Within r2SCAN+rVV10, the reaction O(surface) + 2 HCl(g) → 2 Cl(surface) + H2O(g) on initially pristine α-quartz SiO2(0001) siloxane surface in which 1.4 oxygen atoms per nm² have each been exchanged for 2 Cl (in-plane supercell area: 1.44 nm2) (remark: not checked against measurements; a rebuilt layer, which a real surface needn't reach) is found to have a mean ΔE_rxn from zero up to this coverage of 0.25 eV and an incremental reaction energy, averaged from 0.7 per nm² up to this coverage of 0.21 eV. Within HSE06//r2SCAN+rVV10, the reaction 1/2 F2(g) → F(surface) on diamond (100) surface, initially bare with (2×1) symmetric dimers, with 15.8 × 10¹⁴ F atoms/cm² adsorbed (in-plane supercell area: 1.01 nm2) (remark: r2SCAN+rVV10 missed its lab check on metals; r2SCAN+rVV10's magnetism here may be an artefact) is found to have a mean ΔE_rxn from zero up to this coverage of -3.72 eV and an incremental reaction energy, averaged from 11.9 per nm² up to this coverage of -3.51 eV. The reaction HCl(g) → HCl(surface, split or whole) on β-Si3N4(10-10) with 0.8 HCl/nm² adsorbed on the bare surface (in-plane supercell area: 1.32 nm2) was studied in HSE06//r2SCAN+rVV10 (remark: not checked against measurements; a rebuilt layer, which a real surface needn't reach), where its mean ΔE_rxn from zero up to this coverage equals -4.11 eV. Within r2SCAN+rVV10, the reaction O(surface) + F2(g) → 2 F(surface) + 1/2 O2(g) on reorganized amorphous Al2O3 surface with F after removal of 0.9 O/nm² and addition of 2 F in place of each (in-plane supercell area: 1.11 nm2) (remark: not checked against measurements; one patch of a glass that a learned potential made) is found to have a mean ΔE_rxn from zero up to this coverage of -4.71 eV. The reaction O(surface) + Br2(g) → 2 Br(surface) + 1/2 O2(g) on structurally rearranged, initially clean (001) face of monoclinic HfO2 with 5.7 oxygen atoms per square nanometer each replaced by 2 Br (in-plane supercell area: 1.05 nm2) was studied in r2SCAN+rVV10 (remark: not checked against measurements; a rebuilt layer, which a real surface needn't reach), where its mean ΔE_rxn from zero up to this coverage equals 0.18 eV. The reaction O(g) → O(surface) on O/ML-MoS2 at 0.7 O per nm² (in-plane supercell area: 1.40 nm2) was studied in RPBE//r2SCAN+rVV10 (remark: not checked against measurements), where its mean ΔE_rxn from zero up to this coverage equals -3.16 eV. Within HSE06//r2SCAN+rVV10, the reaction Cl(surface) + HF(g) → F(surface) + HCl(g) on Si(111), with one Cl on each top Si atom, after replacing 7.8 Cl per nm² by F (1.15 nm² cell) (remark: r2SCAN+rVV10 missed its lab check on metals) is found to have a mean ΔE_rxn from zero up to this coverage of -0.20 eV and an incremental reaction energy, averaged from 5.2 per nm² up to this coverage of -0.17 eV. The reaction HF(g) → HF(surface, split or whole) on reconstruction of the fluorinated rutile TiO2 (110) facet with terminally bound and bridging F atoms, after HF adsorption (5.2 molecules nm⁻²) (in-plane supercell area: 1.15 nm2) was studied in r2SCAN+rVV10 (remark: not checked against measurements; a rebuilt layer, which a real surface needn't reach; sensitive to the slab's thickness), where its mean ΔE_rxn from zero up to this coverage equals -1.01 eV and its incremental reaction energy, averaged from 3.5 per nm² up to this coverage equals -1.12 eV. The reaction HF(g) → F(surface) + 1/2 H2(g) on initially bare Cu(110), after adsorbing 16.7 F per nm² (0.72 nm² cell) was studied in rev-vdW-DF2//r2SCAN+rVV10 (remark: r2SCAN+rVV10 missed its lab check; a rebuilt layer, which a real surface needn't reach), where its mean ΔE_rxn from zero up to this coverage equals 0.07 eV. The reaction HCl(g) → Cl(surface) + 1/2 H2(g) on initially clean Mo(100) after adsorption of 20.2 Cl atoms per nm² (in-plane supercell area: 0.79 nm2) was studied in RPBE//r2SCAN+rVV10 (remark: r2SCAN+rVV10 missed its lab check; a rebuilt layer, which a real surface needn't reach; its electronic state is in doubt; r2SCAN+rVV10's magnetism here may be an artefact), where its mean ΔE_rxn from zero up to this coverage equals -0.51 eV. The reaction N(surface) + 3 HCl(g) → 3 Cl(surface) + NH3(g) on initially bare AlN(10-10) after substitution of 4.3 N per nm², each by 3 Cl (in-plane supercell area: 0.93 nm2) was studied in rev-vdW-DF2//r2SCAN+rVV10 (remark: not checked against measurements; a rebuilt layer, which a real surface needn't reach), where its mean ΔE_rxn from zero up to this coverage equals -3.42 eV and its incremental reaction energy, averaged from 3.2 per nm² up to this coverage equals -1.73 eV. The reaction F(g) → F(surface) on F-adsorbed RuAl(110) (θ = 12.0 F/nm², initially adsorbate-free surface) (in-plane supercell area: 1.00 nm2) was studied in rev-vdW-DF2//r2SCAN+rVV10 (remark: r2SCAN+rVV10 missed its lab check; a rebuilt layer, which a real surface needn't reach; r2SCAN+rVV10's magnetism here may be an artefact), where its mean ΔE_rxn from zero up to this coverage equals -5.25 eV.